Compound	Space group	Method	Result
YCoTeO6	No. 163	r2SCAN+U	Y phonon band center 171 cm⁻¹; Co phonon band center 352 cm⁻¹; Te phonon band center 263 cm⁻¹; O phonon band center 486 cm⁻¹
orthorhombic BaSi2	-	r2SCAN meta-GGA	Ba phonon band center 77 cm⁻¹; Si phonon band center 249 cm⁻¹
Ba2Ru3O10	C2/m	r2SCAN meta-GGA	centroid of the phonon DOS 341 cm⁻¹; Debye temp. (from avg. phonon frequency) 653 K; widest phononic band gap 34 cm⁻¹; zero-point energy (ZPE) 63.3 meV per atom; specific heat capacity at constant volume cV (T = 298 K) 0.394 J g⁻¹ K⁻¹
Sc2S3	No. 62	r2SCAN meta-GGA	Sc phonon band center 199 cm⁻¹; S phonon band center 235 cm⁻¹
antifluorite K2O	No. 225	r2SCAN meta-GGA	K phonon band center 133 cm⁻¹; O phonon band center 230 cm⁻¹
FeCo3	No. 123	r2SCAN meta-GGA	Fe phonon band center 236 cm⁻¹; Co phonon band center 213 cm⁻¹
CdGa4As4S	R3m	r2SCAN meta-GGA	Cd phonon band center 100 cm⁻¹; Ga phonon band center 177 cm⁻¹; As phonon band center 184 cm⁻¹; S phonon band center 255 cm⁻¹
Li4NCl	No. 166	r2SCAN meta-GGA	Li phonon band center 381 cm⁻¹; N phonon band center 406 cm⁻¹; Cl phonon band center 146 cm⁻¹
ScTiSbO6	No. 163	r2SCAN meta-GGA	Sc phonon band center 239 cm⁻¹; Ti phonon band center 302 cm⁻¹; Sb phonon band center 232 cm⁻¹; O phonon band center 457 cm⁻¹
SrPdP	No. 194	r2SCAN meta-GGA	Sr phonon band center 111 cm⁻¹; Pd phonon band center 115 cm⁻¹; P phonon band center 231 cm⁻¹
BaHfSi3O9	No. 188	r2SCAN meta-GGA	Ba phonon band center 83 cm⁻¹; Hf phonon band center 163 cm⁻¹; Si phonon band center 598 cm⁻¹; O phonon band center 505 cm⁻¹
BaFeF4	No. 36	r2SCAN+U	Ba phonon band center 97 cm⁻¹; Fe phonon band center 218 cm⁻¹; F phonon band center 244 cm⁻¹